[DFT-r2SCAN] MgGaAlSe2S2 in C2: CBM effective mass = 0.28 m0
[r2SCAN+D3(BJ)] Nb9Bi2S16 in Cm, close pair: near-Fermi-level density of states (DOS, window half-width ≈ 0.4 eV) = 0.459 states/eV per atom, energy of the pair relative to the two isolated defects = 0.032 eV